r2SCAN gives V₂FeAl (space group I4/mmm) an electric field gradient (EFG) Vzz at iron nuclei of -0.90 ×10²¹ V/m², a quadrupole asymmetry parameter for iron of 0.00, an electric field gradient (EFG) Vzz at aluminum nuclei of 0.58 ×10²¹ V/m², a quadrupole asymmetry parameter for aluminum of 0.00, a magnitude of the Al quadrupole coupling constant of 2.06 MHz and a highest ν_NQR(Al) of 0.617 MHz.
r2SCAN+rVV10 gives AgBSe₂ (space group P1̄) an electric field gradient (EFG) Vzz at silver nuclei of 11.8 ×10²¹ V/m², a quadrupole asymmetry parameter for silver of 0.16, an electric field gradient (EFG) Vzz at boron nuclei of 2.23 ×10²¹ V/m², a quadrupole asymmetry parameter for boron of 0.33, a magnitude of the B quadrupole coupling constant of 2.19 MHz and a highest ν_NQR(B) of 1.11 MHz.
r2SCAN predicts that La₂AgZn₃Ga₄ (space group P4̄m2) has an electric field gradient (EFG) Vzz at lanthanum nuclei of 5.25 ×10²¹ V/m², a quadrupole asymmetry parameter for lanthanum of 0.35, a magnitude of the La quadrupole coupling constant of 26.1 MHz, a highest ν_NQR(La) of 5.53 MHz, an electric field gradient (EFG) Vzz at silver nuclei of -3.81 ×10²¹ V/m² and a quadrupole asymmetry parameter for silver of 0.00.
r2SCAN gives Sr₂SnGe₂ (space group P4/mbm) an electric field gradient (EFG) Vzz at strontium nuclei of 3.92 ×10²¹ V/m², a quadrupole asymmetry parameter for strontium of 0.11, a magnitude of the Sr quadrupole coupling constant of 28.9 MHz, a highest ν_NQR(Sr) of 4.81 MHz, an electric field gradient (EFG) Vzz at tin nuclei of -21.6 ×10²¹ V/m² and a quadrupole asymmetry parameter for tin of 0.00.
r2SCAN+rVV10 predicts that C₁₄H₁₈N₁₂O₈Zn (space group P1̄) has an electric field gradient (EFG) Vzz at zinc nuclei of -2.18 ×10²¹ V/m², a quadrupole asymmetry parameter for zinc of 0.28, a magnitude of the Zn quadrupole coupling constant of 6.44 MHz and a highest ν_NQR(Zn) of 1.90 MHz.
r2SCAN gives Sr2AgGa3 (space group Fmmm) an electric field gradient (EFG) Vzz at silver nuclei of 18.0 ×10²¹ V/m² and a quadrupole asymmetry parameter for silver of 0.05.
r2SCAN gives La(SeO₃)F (space group P1̄) an electric field gradient (EFG) Vzz at lanthanum nuclei of -2.65 ×10²¹ V/m², a quadrupole asymmetry parameter for lanthanum of 0.60, a magnitude of the La quadrupole coupling constant of 13.2 MHz, a highest ν_NQR(La) of 2.73 MHz, an electric field gradient (EFG) Vzz at selenium nuclei of -35.7 ×10²¹ V/m² and a quadrupole asymmetry parameter for selenium of 0.16.
r2SCAN+U gives Tl2CuCl3F (space group Immm) an electric field gradient (EFG) Vzz at thallium nuclei of -2.79 ×10²¹ V/m², a quadrupole asymmetry parameter for thallium of 0.25, an electric field gradient (EFG) Vzz at copper nuclei of -20.3 ×10²¹ V/m², a quadrupole asymmetry parameter for copper of 0.50, a magnitude of the Cu quadrupole coupling constant of 108 MHz and a highest ν_NQR(Cu) of 56.1 MHz.
r2SCAN gives BaFe2OS2 (space group Pmmn) an electric field gradient (EFG) Vzz at oxygen nuclei of 3.26 ×10²¹ V/m², a quadrupole asymmetry parameter for oxygen of 0.69, a magnitude of the O quadrupole coupling constant of 2.02 MHz, a highest ν_NQR(O) of 0.562 MHz, an electric field gradient (EFG) Vzz at sulfur nuclei of -3.63 ×10²¹ V/m² and a quadrupole asymmetry parameter for sulfur of 0.65.
r2SCAN predicts that Y2MnO2Se2 (space group C2/m) has an electric field gradient (EFG) Vzz at yttrium nuclei of 10.4 ×10²¹ V/m², a quadrupole asymmetry parameter for yttrium of 0.61, an electric field gradient (EFG) Vzz at manganese nuclei of -9.68 ×10²¹ V/m², a quadrupole asymmetry parameter for manganese of 0.07, a magnitude of the Mn quadrupole coupling constant of 77.2 MHz and a highest ν_NQR(Mn) of 23.1 MHz.
r2SCAN gives Ti₅Ge₂Sb (space group I4/mcm) an electric field gradient (EFG) Vzz at germanium nuclei of 8.26 ×10²¹ V/m², a quadrupole asymmetry parameter for germanium of 0.37, a magnitude of the Ge quadrupole coupling constant of 39.2 MHz, a highest ν_NQR(Ge) of 6.45 MHz, an electric field gradient (EFG) Vzz at antimony nuclei of 6.37 ×10²¹ V/m² and a quadrupole asymmetry parameter for antimony of 0.00.
r2SCAN+rVV10 gives KBeTiTe₃ (space group P2₁/m) an electric field gradient (EFG) Vzz at potassium nuclei of -0.52 ×10²¹ V/m², a quadrupole asymmetry parameter for potassium of 0.99, a magnitude of the K quadrupole coupling constant of 0.757 MHz, a highest ν_NQR(K) of 0.436 MHz, an electric field gradient (EFG) Vzz at beryllium nuclei of -0.12 ×10²¹ V/m² and a quadrupole asymmetry parameter for beryllium of 0.11.